Computed values

Compound & Symmetry & Method & Result \\
\hline
Y₂RuSi & Amm2 & PBEsol & lowest optical phonon frequency at Γ (imaginary shown as negative) 96.55 cm⁻¹; electron-phonon coupling constant λ 0.389; electronic mean free path at T = 300 K 4.149 nm \\
CdLa₂PbO₆ & R3 & LDA & lowest optical phonon frequency at Γ (imaginary shown as negative) 113.1 cm⁻¹ \\